PW91 gives the (010) surface of Cd3SSeTe (Imm2) (4.4 Å film) (remark: doubtful: it includes the strain energy of another functional's geometry) an E_surf of 0.22 J/m^2.
WC predicts that the (100) surface of Zr5CN4 (C2/m) (18.7 Å film) (remark: doubtful: it includes the strain energy of another functional's geometry) has an E_surf of 2.98 J/m^2.
PET-MAD-S 1.6 (machine-learned potential) predicts that a (110)-oriented surface of CsCl-type KI (15.4 Å thick) has an E_surf of 0.16 J/m^2. In experiments on KI (Fm-3m), the surface energy is 0.139 J/m² ((001) face, extrapolated to 0 K, cleavage or contact angle).
PBEsol gives a (010)-oriented surface of α-Bi2O3 (8.1 Å thick) an E_surf of 0.36 J/m^2.
PBE predicts that a (100)-oriented surface of PdNiSi2 (Pmn2_1, orthorhombic) (6.8 Å thick) has an E_surf of 1.48 J/m^2.
r2SCAN gives the (001) surface of rutile GeO2 (P42/mnm) (5.8 Å film) an E_surf of 1.40 J/m^2.
PET-OMAD-S (machine-learned potential) predicts that a (010)-oriented surface of GeSiO4 (P2_1/c, monoclinic) (6.5 Å thick) has an E_surf of 1.13 J/m^2.
PBEsol+D3(BJ) predicts that a (110)-oriented surface of NaCl-type LiI (8.5 Å thick) has an E_surf of 0.44 J/m^2.
LDA gives a (11-20)-oriented surface of Zn2SSe (P3m1, trigonal) (7.9 Å thick) an E_surf of 0.51 J/m^2.
MACE-MPA-0+D3(BJ) (machine-learned potential) predicts that a (11-20)-oriented surface of Al2PSb (P3m1, trigonal) (8.2 Å thick) has an E_surf of 0.67 J/m^2.
SevenNet-0 (machine-learned potential) predicts that a (100)-oriented surface of ReGe2 (C2/m, monoclinic) (12.0 Å thick) has an E_surf of 1.19 J/m^2.
rigid-ion Morse (force field) gives a (001)-oriented surface of MgGeO3 (C2/m, monoclinic) (11.5 Å thick) an E_surf of 1.36 J/m^2.
CHGNet 0.3.0 (machine-learned potential) predicts that the (010) surface of VSi (Amm2) (7.5 Å film) (remark: doubtful) has an E_surf of 1.69 J/m^2.
BLYP gives a (11-20)-oriented surface of α-Zr (6.4 Å thick) (remark: doubtful: it includes the strain energy of another functional's geometry) an E_surf of 1.23 J/m^2. As measured, Zr (α (hcp), P63/mmc) has a mean surface energy of 1.9 J/m².
MACE-MPA-0 (machine-learned potential) predicts that the (110) surface of L10 FePt (P4/mmm) (7.6 Å film) has an E_surf of 2.03 J/m^2.
AM05 gives a (001)-oriented surface of CrB-type BaPb (9.6 Å thick) an E_surf of 0.57 J/m^2.